Computed values

[r2SCAN-D4//ωB97X-D3(BJ)] gas-phase dissociative ionization e⁻ + GeCl3(OtBu) → GeCl2(OtBu)⁺ + Cl + 2 e⁻ (remark: not checked against measurements): thermochemical threshold Eth(0 K) = 11.52 eV
[r2SCAN+rVV10] a free-standing (100) film of 8 cation layers cut from tetragonal (P42/nmc) ZrO2, indexed on a 3.6 × 3.6 × 5.2 Å cell, with 3 HF taken up on each face per 37 Å² cell (remark: not checked against measurements): energy of the parent bulk crystal relative to the bulk monoclinic (P21/c) phase = 60.9 meV per cation
[r2SCAN+rVV10] amorphous SiO₂ with 4.1 OH/nm², Si3H8 adsorbed, 1.45 nm² surface unit cell (remark: not checked against measurements; one patch of a glass that a learned potential made; the slab has a lower form): energy change on adsorption of the intact molecule (negative if bound) = -0.65 eV
[RPBE//rev-vdW-DF2] reaction Ti(N(CH3)2)2* → Ti(N(CH3)2)* + N(CH3)2* on Si-terminated C49-TiSi2(021) (axes a < c < b) (remark: this method puts whole depositions too far uphill): reaction energy E_rxn, non-interacting separate adsorbates = -0.38 eV
[r2SCAN+rVV10] vacuum-separated Hf₀.₅Zr₀.₅O₂ (001) slab containing 6 cation planes and constructed from the non-centrosymmetric orthorhombic structure (space group Pca2_1), polarized along c, alternating planes of hafnium and zirconium, F⁻ attached to the positive face and fluorine substituted for oxygen on the negative face, 1 of each per 26 Å² (remark: not checked against measurements): average metal–fluorine bond distance for F bonded to 2 cations at the positively poled surface = 2.28 Å, ⟨q_Bader⟩ of F_2c at the positive polar surface = -0.78 e, average metal–oxygen bond distance for O bonded to 2 cations at the positively poled surface = 1.98 Å, ⟨q_Bader⟩ of O_2c at the positive polar surface = -1.27 e, average metal–oxygen bond distance for O bonded to 4 cations at the positively poled surface = 2.19 Å, ⟨q_Bader⟩ of O_4c at the positive polar surface = -1.35 e
[GGA-PBEsol] wurtzite Al0.75Sc0.25N with Zn on 12.5% of the cation sites and compensating vacancies on 4.17% of the N sites, stress-free, one quasi-random Al30Sc12Zn6N46 cell (remark: the same calculation in r2SCAN+rVV10 missed its lab check): in-plane optical dielectric constant (perpendicular to c) = 5.60, εzz^∞ (z ∥ c) = 5.98
[ωB97M(2)//PBE0-D3(BJ)] gas-phase reaction In(NiPr2)3 → In(NiPr2)2 + NiPr2 (remark: not checked against measurements): BDE_298 = 229.5 kJ/mol
[optB88-vdW//rev-vdW-DF2] CH2C(O)CHC(CH)O adsorbed on Rh(211) (remark: the same calculation in rev-vdW-DF2 missed its lab check): formation energy w.r.t. CH₄(g) + H₂O(g) + H₂(g) = 4.70 eV
[PW6B95-D3(BJ)//ωB97X-D3(BJ)] gas-phase ligand exchange Ru(dmpd)2 + Al(CH3)3 → Ru(dmpd)(CH3) + Al(dmpd)(CH3)2, dmpd: 2,4-dimethylpentadienyl (remark: not checked against measurements): H(products) − H(reactants) at 298 K = 212.9 kJ/mol
[B2GP-PLYP-D3(BJ)//ωB97X-D3(BJ)] electron-impact dissociative attachment of MoBr(CO) gas forming Mo(CO) and Br⁻ (remark: not checked against measurements): thermochemical threshold Eth(0 K) = 1.09 eV
[RPBE] one Ir atom adsorbed on the Ru(0001) slab with an applied equibiaxial tensile strain of 1.5% (remark: not checked against measurements): hopping barrier along the easiest diffusion direction = 0.591 eV
[r2SCAN with HSE06 band edges] WO₃ (tungstia) [P2₁/c, #14], antimony at the tungsten position, best-case growth conditions for incorporation, μ_Sb = -2.29 eV and μ_W = -5.96 eV with the elemental standard states as zero (remark: not checked against measurements): E_f(q = +2, EF = E_VBM) = 0.64 eV, E_f(q = 0, EF = E_VBM) = 2.12 eV, E_f(q = -1, EF = E_VBM) = 3.08 eV, defect formation energy with EF halfway between the VBM and CBM = 1.53 eV
[HSE06 hybrid DFT] HfSiO4 [I41/amd], As on O's site: nearest-neighbor As-O distance (charge state +5) = 1.69 Å, off-center displacement of As (charge state +5) = 1.39 Å, nearest-neighbor As-O distance (charge state +3) = 1.83 Å, off-center displacement of As (charge state +3) = 1.16 Å, nearest-neighbor As-O distance (charge state +1) = 1.92 Å, off-center displacement of As (charge state +1) = 0.81 Å
[B2GP-PLYP-D3(BJ)//ωB97X-D3(BJ)] gas-phase dissociative electron attachment e⁻ + EtNH2 → NH2CH2CH2 + H⁻, parent molecule: ethylamine (remark: not checked against measurements): thermochemical threshold Eth(0 K) = 3.71 eV
[CCSD(T)//ωB97X-D3(BJ)] the gas-phase ion-pair formation e⁻ + BuPO3H2 → CH3CHCH2CH2P(O)(OH)2⁺ (rearranged) + H⁻ + e⁻, parent molecule: butylphosphonic acid (remark: not checked against measurements): thermochemical threshold Eth(0 K) = 9.10 eV
[PBE0-D3(BJ)//ωB97X-D3(BJ)] the gas-phase dissociative ionization e⁻ + IrCp(thf) → IrCp⁺ + THF + 2 e⁻, thf: tetrahydrofuran (remark: not checked against measurements; a ground state's spin is unsure): thermochemical threshold Eth(0 K) = 7.62 eV
[RPBE//rev-vdW-DF2] surface reaction SiI₂CH₂CHCH₂* → SiICH₂CHCH₂* + I* on the Ni-terminated δ-Ni₂Si(100) surface (axes b < a < c) (remark: not checked against measurements): reaction energy E_rxn, non-interacting separate adsorbates = -0.33 eV
[ωB97M-V/SMD//B3LYP-D4] first transition state in the aqueous cleavage of the Zr-N bond of Zr(OH)3-NH2 (a cluster model of the oxidised surface of a nitride of Zr) by H3PO4, 3 further explicit waters, etchant at 1 mol/L, a path on which the metal first binds the new group; at this point: Zr-O forms: Zr-N Wiberg bond order (bond to the leaving group) = 0.35, charge of the central Zr in Knizia's intrinsic atomic orbital scheme = 1.77 e, IAO charge q(N) of the leaving atom = -0.79 e, Zr-O Wiberg bond order (forming bond) = 0.10
[LAK ΔSCF on r2SCAN geometries] a-InGaZnO₄ (cooling rate 270 K/ps), O atom (neighbours Zn at 1.90 Å (which has 4 O), Zn at 2.00 Å (4 O), Zn at 2.02 Å (5 O), Zn at 2.10 Å (4 O); 2.6 Å from the defect) at interstitial H (charge -1; as H on metal; nearest metals Zn at 1.7 Å, Zn at 1.7 Å, Zn at 2.4 Å, Zn at 2.5 Å and Zn at 3.0 Å) (remark: not checked against measurements; a learned potential made the glass; usually not the lowest form at this charge; without the cell's charged background, about 0.2 eV higher per unit of positive charge): O 1s BE shift vs. mean O BE of the defect-free film = -1.05 eV
[LAK with a full core hole on r2SCAN geometries] amorphous In-Ga-Zn oxide (In:Ga:Zn = 1:3:2), O atom (neighbours Ga at 1.85 Å (which has 4 O), Ga at 1.87 Å (4 O), Zn at 2.14 Å (3 O), Zn at 2.31 Å (4 O); 2.53 Å from the defect) at an O vacancy (charge 0; the missing O was bonded to 1 Ga and 3 Zn; nearest metals Zn at 1.4 Å, Ga at 1.6 Å, Zn at 2.0 Å, Zn at 2.0 Å and Ga at 3.1 Å) (remark: such values missed their lab check; a learned potential made the glass): O K-edge NEXAFS onset shift referenced to the same atom without the defect = 0.24 eV, centre-of-gravity shift of the O K-edge absorption spectrum with respect to the same atom in the defect-free cell = -0.13 eV
[rev-vdW-DF2] Hf_W–H_ad complex in free-standing monolayer 2H-WSe₂ (remark: the same atoms are lower as another defect; a lower bound, as the guest's own compounds aren't counted; not checked against measurements): energy of formation of the charge-neutral defect in tungsten-rich conditions, using hcp Hf as the Hf source and H₂ gas as the H source = -0.27 eV, energy of formation of the charge-neutral defect in selenium-rich conditions, using hcp Hf as the Hf source and H₂ gas as the H source = -1.75 eV
[DFT-LDA] Sr-substituted Zn₀.₆₇Mg₀.₃₃O in the layered hexagonal phase, kept flat, with Sr at 8.33% cation-site occupancy, fully relaxed, single Zn₂₈Mg₁₆Sr₄O₄₈ SQS (remark: not checked against measurements): relative energy with respect to the wurtzite phase = 66.4 meV per formula unit
[r2SCAN meta-GGA] 4H-SiC [P63mc], As on Si's site, 4H polytype, quasi-cubic (k) Si site, charge +1: smallest eigenvalue of the on-site force-constant matrix of As = 28.8 eV/Å², intermediate principal on-site spring constant k_mid of arsenic = 29.2 eV/Å², on-site spring constant k_max of arsenic in the direction of greatest stiffness = 29.2 eV/Å²
[PBEsol ΔSCF on r2SCAN geometries] orthorhombic Hf₀.₅Zr₀.₅O₂ MIM structure with W(001) electrodes, W atom (bonded to 9 W at 2.58 to 3.44 Å and 1 Zr at 3.10 Å; in the electrode's outer plane that the polarization points away from) in a stack (remark: atoms' shifts narrowly missed their lab check; one small model of the interface): BE(W 4f7/2) from the Fermi level after calibration against a single measured line = 30.77 eV, W 4f core-level shift (CLS) with respect to the mean line inside the electrode = -0.27 eV, initial-state component of the tungsten 4f chemical shift from the mean peak position inside the electrode = -0.11 eV, final-state term of ΔEB(W 4f) relative to the mean EB in the electrode interior = -0.16 eV